Computed values

PBEsol predicts that Hf2GeSi3 in C2 has an E$_{f}$ of -0.58 eV atom⁻¹. PBEsol predicts that the barium calcium hafnium oxide BaCaHf<sub>2</sub>O<sub>6</sub> in Amm2, orthorhombic has an E$_{f}$ of -3.44 eV atom⁻¹. LAK predicts that orthorhombic Sn$_{2}$GeSiO$_{8}$ in Cmmm, no. 65 (remark: doubtful: it includes the strain energy of another functional's geometry) has an E$_{f}$ of -2.10 eV atom⁻¹. SevenNet-0 (machine-learned potential) gives orthorhombic ZnHgF$_{4}$ in Cmmm, no. 65 an E$_{f}$ of -1.81 eV atom⁻¹. PET-OMAD-S (machine-learned potential) gives PtMoS4 in P2/m (remark: doubtful: it includes the strain energy of another functional's geometry) an E$_{f}$ of -0.40 eV atom⁻¹. rev-vdW-DF2 predicts that monoclinic PtHfS$_{4}$ in P2/m, no. 10 (remark: doubtful: it includes the strain energy of another functional's geometry) has an E$_{f}$ of -1.09 eV atom⁻¹. r2SCAN predicts that rhombohedral PbSn$_{2}$Si in R3m, no. 160 has an E$_{f}$ of 0.20 eV atom⁻¹. PBE gives orthorhombic Ga$_{3}$AlP$_{2}$Bi$_{2}$ in Amm2, no. 38 an E$_{f}$ of -0.11 eV atom⁻¹. MACE-MPA-0 (machine-learned potential) gives monoclinic MoMnGe$_{2}$ in P2$_{1}$, no. 4 an E$_{f}$ of -0.16 eV atom⁻¹. r2SCAN predicts that orthorhombic CdCaF$_{4}$ in Cmmm, no. 65 (remark: doubtful: it includes the strain energy of another functional's geometry) has an E$_{f}$ of -3.31 eV atom⁻¹. revPBE gives rhombohedral InNaH$_{4}$ in R$\bar{3}$m, no. 166 (remark: doubtful: it includes the strain energy of another functional's geometry) an E$_{f}$ of 0.31 eV atom⁻¹. PBE predicts that trigonal Sn$_{3}$NiAg$_{9}$ in P31m, no. 157 has an E$_{f}$ of 0.01 eV atom⁻¹.